| compound | symmetry | case | theory | remark | result |
|---|---|---|---|---|---|
| alpha-quartz silicon dioxide | #154 | oxygen interstitial, charge +1, spin 1/2, about C1 symmetry, nucleus: O with 2 Si at 1.58 to 1.64 Å, 3.59 Å from the atom with the most spin | HSE06 | - | smallest-magnitude principal value of the ¹⁷O hyperfine tensor 3.31 MHz; oxygen-17 hyperfine interaction tensor eigenvalue with the middle absolute value 3.52 MHz; largest-magnitude principal value of the ¹⁷O hyperfine tensor -9.16 MHz; core correction A1c to the ¹⁷O Fermi-contact hyperfine coupling 3.16 MHz |
| bare Ge(001)-2×1 surface | - | reaction In (adatom) + Ge (top layer) → In (top layer) + Ge (adatom) (incorporation of an adatom), surface cell area 2.56 nm² | RPBE//r2SCAN+rVV10 | not checked against measurements | incorporation energy (negative if favorable) 0.47 eV |
| Co2Si-type dinickel germanide | - | r2SCAN cell and atomic positions, with c > a > b | LAK | - | specific Sharvin conductance, (001) plane 0.555 ×10¹⁵ S/m²; specific Sharvin conductance, (100) plane 0.635 ×10¹⁵ S/m²; specific Sharvin conductance, (010) plane 0.599 ×10¹⁵ S/m²; specific Sharvin conductance, (110) plane 0.630 ×10¹⁵ S/m²; specific Sharvin conductance, (101) plane 0.629 ×10¹⁵ S/m²; specific Sharvin conductance, (011) plane 0.594 ×10¹⁵ S/m² |
| bare, unpassivated NiSi(010) (space group No. 62, Pnma setting, b shortest) | - | S atom (bonded to H and C, and to Ni of the surface) of intact adsorbed EtSH, coverage = 0.89/nm2 | r2SCAN ΔSCF on r2SCAN+rVV10 geometries | not checked against measurements; the thin slab distorts; the surface is metastable, as it has a lower form; at best metastable, as a reacted form is lower | core-level S 2p3/2 binding-energy shift (relative to S bonded to H and C in gaseous EtSH, after adding the adsorbate-free surface's work function) -0.71 eV; initial-state part of the S 2p3/2 shift (relative to S bonded to H and C in gaseous EtSH, after adding the adsorbate-free surface's work function) 1.99 eV; final-state (screening) part of the S 2p3/2 shift (relative to S bonded to H and C in gaseous EtSH, after adding the adsorbate-free surface's work function) -2.70 eV |
| amorphous InGaZnO4 of low density (5.53 g/cm³) | - | Zn atom (neighbours O at 1.95, 1.96, 1.98 and 2.09 Å; nearest metal Zn at 2.89 Å; 2.54 Å from the defect) at interstitial H (charge +1; as a hydroxyl; nearest metals Zn at 2.5 Å, In at 2.6 Å, Zn at 2.6 Å, Ga at 2.7 Å and Zn at 2.9 Å) | HSE06 on r2SCAN geometries | such values missed their lab check; a learned potential made the glass; the structure isn't a minimum in HSE06; includes a lasting rearrangement of the glass | ⁶⁷Zn NMR quadrupolar coupling parameter C_Q 26.7 MHz; quadrupolar asymmetry 0.81 |
| OsSi | Pm-3m | randomly placed Os atoms on Si sites, 6.1 per 100 lattice sites, or 12% of the Si sites | GGA-PBEsol | - | smallest nearest-neighbour separation between silicon atoms 2.69 Å; d_min(Si–Os) 2.30 Å; smallest nearest-neighbour separation between osmium atoms 2.45 Å |
| a-WO3 surface (4.1 OH nm⁻²) representing the native oxide of tungsten | - | bis(ethylcyclopentadienyl)ruthenium adsorbed on a full inhibitor layer of butylphosphonic acid (bound by BuPO3H2 + OH* → PC4H10O3* + H2O; 1.4 per nm²), 1.46 nm² surface unit cell | HSE06-D3(BJ)//r2SCAN+rVV10 | not checked against measurements; its electronic state is in doubt; one patch of a glass that a learned potential made | energy of molecular adsorption, with negative values meaning bound -1.04 eV |
| monoclinic zirconium oxide | #14 | oxygen vacancy next to gallium substituting for zirconium, defect charge -1, O site with CN = 3, host d(O–Zr) = 2.05–2.16 Å | r²SCAN | - | average Bader charge of 2 O atoms 3.8 Å from the defect center -1.31 e; Bader effective charge of an individual Zr atom at a distance of 4.0 Å from the defect center 2.66 e; Bader effective charge of an individual Zr atom at a distance of 4.2 Å from the defect center 2.65 e; Bader effective charge of an individual Zr atom at a distance of 4.4 Å from the defect center 2.67 e; Bader effective charge of an individual Zr atom at a distance of 4.8 Å from the defect center 2.67 e |
| amorphous HfO2 with 6.7 OH/nm² | - | reaction [C4H9O3P]H* + HfCp(NMe2)3 → [C4H9O3P]Hf(C5H5)(NMe2)2* + HNMe2 (HfCp(NMe2)3 = (cyclopentadienyl)tris(dimethylamido)hafnium) at a full inhibitor layer of butylphosphonic acid (bound by BuPO3H2 + OH* → PC4H10O3* + H2O; 3.3 per nm²), less one molecule per cell,, 10 Pa gas pressure, 1.19 nm² cell | transition-state theory on rev-vdW-DF2//r2SCAN+rVV10 | not checked against measurements; from a constrained structure, not a true saddle; one patch of a glass that a learned potential made; with estimated vibrations | log10(net TOF / s⁻¹) at 150 °C, without competing reactions -0.6; log10(net TOF / s⁻¹) at 250 °C, without competing reactions -1.8; log10(net TOF / s⁻¹) at 350 °C, without competing reactions -2.7 |
| gaseous Mo(EtCp)2⁺ | - | quartet, cation of: bis(ethylcyclopentadienyl)molybdenum | ωB97X-D3(BJ) | - | net Hirshfeld charge on the Mo atom 0.59 e; Hirshfeld charge on each ethylcyclopentadienyl ligand 0.21 e; Hirshfeld spin population ρ_spin(Mo) 2.57; Hirshfeld spin population on each ethylcyclopentadienyl ligand 0.21 |
| an extra Sn atom in amorphous TaN | - | relaxed from the largest voids, mean over sites | r²SCAN | this method missed its lab check; a learned potential made the glass; the glass settled further at some sites; single hops understate the barrier to diffusion | energy barrier of the most facile single hop 2.54 eV; saddle-point solution energy of the lowest-barrier hop vs. bulk Sn 4.46 eV |
| anion-substituted WZ ZnO ([Se] = 4.17% of anions) | - | σ = 0, Zn48O46Se2 supercell | r²SCAN | not checked against measurements | kt2 (electromechanical coupling) 7.2 % |
| gaseous Sb4 | - | name: tetraantimony | binary-encounter-Bethe (BEB) theory on Hartree-Fock orbitals with an ωB97M-V threshold | not checked against measurements | 8 eV total electron ionisation (EI) cross-section 0.0147 Å²; 10 eV total electron ionisation (EI) cross-section 2.64 Å²; 12 eV total electron ionisation (EI) cross-section 6.24 Å²; 15 eV total electron ionisation (EI) cross-section 10.5 Å²; 20 eV total electron ionisation (EI) cross-section 15.4 Å²; 30 eV total electron ionisation (EI) cross-section 20.1 Å² |
| gas-phase reaction Hf(MeCp)2(CH3)2 + B(OH)(OSiH3)2 → Hf(OB(OSiH3)2)(MeCp)(CH3)2 + MeCpH | - | second reactant: a molecular model of boron's hydroxyl; surface modeled: silica; MeCpH: 1-methylcyclopentadiene | transition-state theory with Eckart tunneling on PBE0-D3(BJ)//ωB97X-D3(BJ) | not checked against measurements; part of the path wasn't followed, so the barrier may be higher | log₁₀[k∞(100 °C)/(cm³ molec⁻¹ s⁻¹)] -26.0; log₁₀[k∞(200 °C)/(cm³ molec⁻¹ s⁻¹)] -24.0; log₁₀[k∞(300 °C)/(cm³ molec⁻¹ s⁻¹)] -22.7; log₁₀[k∞(400 °C)/(cm³ molec⁻¹ s⁻¹)] -21.7 |
| O substituting for N in a stack of amorphous ZrO2 sandwiched between TiN(001) electrodes, with 5.2 nm⁻² of excess O | - | 4.3 Å deep in the electrode from interface 1, site with 6 Ti nearest neighbours, areal density 8.6×10¹³ cm⁻² | r²SCAN | one site in one model; only its sign was checked against measurements | ΔΦB,n (> 0 when the effective work function increases) -0.01 eV |
| In-Ga-Mg-O in the amorphous phase, cation composition In:Ga:Mg = 1:1:1 | - | - | r²SCAN | a learned potential made the glass; not checked against measurements | share of linked metal-oxygen polyhedra that share a corner 75 %; share of linked metal-oxygen polyhedra that share an edge 24 %; share of linked metal-oxygen polyhedra that share a face 1 % |
| isolated neutral Mn–Bi atom pair | - | ΔE = E_pair − ΣE_atom, lowest electronic state identified | scalar-relativistic ωB97M-V | not checked against measurements; lacks spin-orbit coupling, which matters here | interaction energy at a separation of 1.6 Å 17.26 eV; interaction energy at a separation of 1.8 Å 7.170 eV; interaction energy at a separation of 2 Å 2.540 eV; interaction energy at a separation of 2.2 Å 0.525 eV; interaction energy at a separation of 2.4 Å -0.217 eV |
| amorphous mixed oxide of indium, gallium and zinc in the atomic proportions 4:2:3 | - | nearest metal to an H on metal at an O vacancy holding one H (charge -1; with two electrons trapped on metals) | LAK ΔSCF on r2SCAN geometries | not checked against measurements; a learned potential made the glass; without the cell's charged background, about 0.2 eV higher per unit of positive charge; most sites may ionize in a larger cell; most sites are probably less stable than at charge +1 | ΔEB(Zn 2p) relative to the Zn average in the defect-free film (mean of 5 sites where the atom is Zn) -0.17 eV; Zn 2p CLS (min. of 5 Zn sites, site BE minus average Zn BE in the defect-free film) -0.33 eV; XPS binding-energy shift of Zn 2p from the zinc average in the defect-free film (highest value among 5 sites where the probed atom is Zn) 0.18 eV |
| diffusion of H along the (10-11)[1-210] symmetric tilt GB in hcp Ru | - | - | GGA-PBEsol | the same calculation in r2SCAN missed its lab check | Em of interstitial H along [1-210] 0.43 eV; Em of interstitial H along [10-1-2] 0.74 eV |
| amorphous mixed oxide of indium, gallium and zinc in the atomic proportions 5:1:6 | - | O atom (bonded to 2 In and 2 Zn; to 1 In and 2 Zn without the defect; 2.80 Å from the defect) at interstitial H (charge -1; as H on metal; nearest metals In at 1.8 Å, Zn at 2.2 Å, Zn at 2.5 Å, Zn at 3.2 Å and In at 3.3 Å) | HSE06 on r2SCAN geometries | such values missed their lab check; a learned potential made the glass; usually not the lowest form at this charge | C_Q (e²qQ/h) of ¹⁷O 2.98 MHz |
| aqueous cleavage of the Si-N bond of Si(NH2)2-NH in the ring Si(NH2)2NH(SiH2NH)2 (a cluster model of silicon nitride) by HF with H3O⁺ | - | associative reaction path, 1 M etchant as a preformed complex, 3 added explicit waters | LC-ωPBE-D3(BJ)/SMD//B3LYP-D4 | this method missed its lab check | Gibbs free energy change for forming the third intermediate (adduct) from the isolated reactants at 25 °C -88.3 kJ/mol; Gibbs free energy of the fourth transition state (2 H transfers) relative to the separated reactants at 25 °C -67.2 kJ/mol; free energy of the adduct INT4 relative to the isolated reactants at 25 °C -132.7 kJ/mol; G_rel of the 5th TS (Si-N bond scission, T = 25 °C, referenced to separated reactants) -105.0 kJ/mol; free energy of the product complex with respect to the isolated reactants at 25 °C -176.6 kJ/mol |
| CH2C(CH2)NC(CH3)NC(CH2)CH2 adsorbed on Ni-terminated δ-Ni2Si(100) (axes b < a < c) | - | - | r2SCAN+rVV10//rev-vdW-DF2 | the same calculation in rev-vdW-DF2 missed its lab check | reaction energy to form it from the gases CH4, NH3 and H2 8.26 eV |
| zinc-blende SiGe | - | hydrogen in an interstitial position next to a silicon vacancy, chemically ordered alloy, most stable configuration at every charge state | r²SCAN | the spin is unsure; not checked against measurements | algebraically smallest eigenvalue of Pij, the elastic dipole tensor, in the -1 charge state with EF at the valence-band edge (positive if the crystal expands) -5.5 eV; middle principal elastic dipole moment at charge -1, Fermi level at VBM (sign convention: positive expands the crystal) -5.5 eV; largest elastic dipole eigenvalue at charge -1, Fermi energy at the valence-band maximum (positive if the lattice expands) 1.4 eV |
| H-adsorbed Al(111) (θ = 7.3 H/nm², initially adsorbate-free surface) | - | surface unit cell of 0.83 nm² | r2SCAN+rVV10 | a rebuilt layer, which a real surface needn't reach | mean QTAIM charge of added hydrogen bonded to 2 neighbouring Al, with at least one such neighbour more than 0.6 Å above it -0.85 e; mean bond length d_H–Al of an added H atom bound to 2 Al with at least one of them over 0.6 Å higher than itself 1.754 Å |
| bare (110) face of tungsten | - | bis(ethylbenzene)molybdenum adsorbed on a full inhibitor layer of bis(dimethylamino)dimethylsilane (bound by SiMe2(NMe2)2 → SiC4H12N* + C2H6N*; 1.3 per nm²), 1.48 nm² surface unit cell | r2SCAN+rVV10 | not checked against measurements; a structure isn't fully relaxed | energy of molecular adsorption, with negative values meaning bound -0.82 eV |
| gas-phase reaction MnCp(C2Me2)(CO)2 → MnCp(CO)2 + butyne | - | C2Me2: 2-butyne, butyne: 2-butyne | a collision-limit estimate on PBE0-D3(BJ) | not checked against measurements; a ground state's spin is unsure | log₁₀ of the upper-bound high-pressure-limit rate coefficient in s⁻¹ at 200 °C 8.0; log₁₀ of the upper-bound high-pressure-limit rate coefficient in s⁻¹ at 300 °C 10.1; log₁₀ of the upper-bound high-pressure-limit rate coefficient in s⁻¹ at 400 °C 11.6 |
| lone Mg atom on a substrate-free pristine 1H-MoSe2 single layer | - | at the top of the penetration barrier | r2SCAN+rVV10 | the saddle is unconfirmed | ΔE_def(sheet) 5.68 eV |
| Mo(110) (clean surface) | - | ordered monolayer of the phosphonic acid C6H7O3P (R-PO(OH)2 → RPO3* + H2, R = phenyl), coverage 4.09 molecules nm⁻², 2 per surface cell | rev-vdW-DF2 | - | average number of molecule–surface bonds 4 per molecule; mean bonding distance between oxygen in the molecule and molybdenum in the surface 2.17 Å |
| 3C-carborundum | #216 | tin substituting for carbon | HSE06 | - | lowest stable charge state 0.00 e |
| RP Ba2ZrO4 | - | epitaxial (001) film at -2% misfit strain, I4/mmm symmetry, axes referred to the undistorted Ruddlesden-Popper cell, a ≤ b | PBEsol on r2SCAN+rVV10 geometries | not checked against measurements | average Born effective charge of Ba along the a axis 2.59 e; average Born dynamical charge of Ba along b 2.59 e; average c-axis Born charge of barium 2.95 e; average Born effective charge of Zr along the a axis 6.08 e; average Born dynamical charge of Zr along b 6.08 e; average c-axis Born charge of zirconium 4.97 e |
| complexation reaction [In(H2O)6]³⁺ + C10H8N2 = [In(C10H8N2)(H2O)4]³⁺ + 2 H2O in water | - | ligand, in any protonation state: 2,2′-bipyridine | ωB97M-V/C-PCM//B3LYP-D4 with no outer waters | the same calculation in ωB97M-V/SMD missed its lab check | log10 of the complex formation constant at 25 °C 16.1 |
| hafnon (hafnium orthosilicate) | - | hydrogen in an interstitial position next to silicon on the hafnium site, charge -1, C1 symmetry, local vibrational mode: the highest of 4, mainly a stretch of Si-H | HSE06 at r2SCAN's lattice | - | harmonic wavenumber ν̃ 2712 cm^-1 |